Calculated properties

K$_2$Sr(O$_2$)$_2$ (space group #122); r²SCAN; mean atomic volume 18 Å3/atom
Cs$_2$CuO$_3$ (space group #12); r²SCAN; calculated min. direct gap 0.69 eV
SrCaTiO$_4$ (space group #39); r²SCAN; density ρ 4.37 g/cc; energy above the convex hull of competing phases 49 meV/atom; cohesive energy (E$_{coh}$) 6.18 eV/atom
Ti$_2$CP (space group #194); GGA-PBE; formation energy -1.0 eV/atom